DFT results

## rocksalt lead sulphide, starting from the Pmmn structure
PBEsol results
calculated E_gap: 0.20 eV
observed: band gap 0.42 eV (300 K)

## BaSr2Ti3O9 (#164), (11-20) in-plane biaxial strain of +2%, no out-of-plane cell relaxation
SevenNet-0 (machine-learned potential) results
E_strain: 11.74 meV atom⁻¹
⟨σ∥⟩ (tension positive): 7.197 GPa